Computed values

Within SevenNet-l3i5 (machine-learned potential), Al2SiSe (I-42d) is found to have a minimum optical phonon frequency ω_min at the Γ point (imaginary modes negative) of 92.50 cm⁻¹. Within EAM (force field), monoclinic Au₅Ag₂ (C2/c) is found to have a minimum optical phonon frequency ω_min at the Γ point (imaginary modes negative) of 52.02 cm⁻¹. AgBiF4 (P4/mmm) was studied in PET-MAD-S 1.6 (machine-learned potential), where its minimum optical phonon frequency ω_min at the Γ point (imaginary modes negative) equals 68.79 cm⁻¹. Within MACE-MPA-0 (machine-learned potential), tetragonal LaRhNiAl₂ (P4/nmm) is found to have a minimum optical phonon frequency ω_min at the Γ point (imaginary modes negative) of 63.03 cm⁻¹. orthorhombic InPbClI₂ (Cmcm) was studied in rVV10, where its minimum optical phonon frequency ω_min at the Γ point (imaginary modes negative) equals 19.49 cm⁻¹. Within SevenNet-l3i5 (machine-learned potential), tetragonal CaLaYAg (P4mm) is found to have a minimum optical phonon frequency ω_min at the Γ point (imaginary modes negative) of 49.49 cm⁻¹. tetragonal FeAu₄ (I4/mmm) was studied in GGA-PBEsol, where its minimum optical phonon frequency ω_min at the Γ point (imaginary modes negative) equals 48.23 cm⁻¹. Within GGA-PBEsol, rhombohedral BiGaO₃ (R-3) (remark: doubtful: it relaxed to a cell whose proportions differ from the given one's by over 8%) is found to have a minimum optical phonon frequency ω_min at the Γ point (imaginary modes negative) of 99.32 cm⁻¹. trigonal PdNiIn₂Bi (P3m1) was studied in MACE-MPA-0 (machine-learned potential), where its minimum optical phonon frequency ω_min at the Γ point (imaginary modes negative) equals 63.73 cm⁻¹. Within GGA-PBEsol, monoclinic Rb₂Na₃Br₅ (C2/m) is found to have a minimum optical phonon frequency ω_min at the Γ point (imaginary modes negative) of 41.26 cm⁻¹. ZrRuAl (P-62m) was studied in GGA-PBEsol, where its minimum optical phonon frequency ω_min at the Γ point (imaginary modes negative) equals 120.5 cm⁻¹. BaPdTe (I41md) was studied in PET-OMat-S (machine-learned potential), where its minimum optical phonon frequency ω_min at the Γ point (imaginary modes negative) equals 46.92 cm⁻¹. monoclinic IrCo₂Cu₂Al₅ (C2/m) was studied in GGA-PBEsol, where its minimum optical phonon frequency ω_min at the Γ point (imaginary modes negative) equals 98.49 cm⁻¹. IrSnTe4 (C2/m) was studied in GGA-PBEsol, where its minimum optical phonon frequency ω_min at the Γ point (imaginary modes negative) equals 56.35 cm⁻¹. Within MACE-MPA-0 (machine-learned potential), tetragonal La₄YSn₃ (I4/mcm) is found to have a minimum optical phonon frequency ω_min at the Γ point (imaginary modes negative) of 44.20 cm⁻¹. Within PET-OMAD-S (machine-learned potential), tetragonal Ti₅Ru₄Rh (P4/mmm) is found to have a minimum optical phonon frequency ω_min at the Γ point (imaginary modes negative) of 66.50 cm⁻¹. Within GGA-PBEsol, hexagonal SrPtZn (P-62m) is found to have a minimum optical phonon frequency ω_min at the Γ point (imaginary modes negative) of 51.67 cm⁻¹. Within GGA-PBEsol, orthorhombic Mg₃Zn₂ (Immm) is found to have a minimum optical phonon frequency ω_min at the Γ point (imaginary modes negative) of 79.30 cm⁻¹. cubic HfAuCuIn (F-43m) was studied in GGA-PBEsol, where its minimum optical phonon frequency ω_min at the Γ point (imaginary modes negative) equals 105.4 cm⁻¹. Within MACE-MPA-0+D3(BJ) (machine-learned potential), MgCd3Zn2S6 (P31m) is found to have a minimum optical phonon frequency ω_min at the Γ point (imaginary modes negative) of 51.51 cm⁻¹. Within MACE-MPA-0 (machine-learned potential), orthorhombic Zr₂Sn (Pnma) is found to have a minimum optical phonon frequency ω_min at the Γ point (imaginary modes negative) of 48.55 cm⁻¹. tetragonal MgLaPd₂Al (P4/nmm) was studied in SevenNet-0 (machine-learned potential), where its minimum optical phonon frequency ω_min at the Γ point (imaginary modes negative) equals 35.02 cm⁻¹. trigonal FeCo₃ (P-3m1) was studied in SevenNet-l3i5 (machine-learned potential), where its minimum optical phonon frequency ω_min at the Γ point (imaginary modes negative) equals 60.87 cm⁻¹. Within PET-MAD-S 1.6 (machine-learned potential), rhombohedral BaPdAg₂In₄ (R-3m) is found to have a minimum optical phonon frequency ω_min at the Γ point (imaginary modes negative) of 41.71 cm⁻¹.